Simulation summary

rhombohedral ordered SnTe0.25Se0.25S1.5 (R3m) | r2SCAN meta-GGA | energy of mixing ΔE_mix (reference states: Sn2SeS3 and Sn2TeS3, both in space group R-3m) 4.201 meV/atom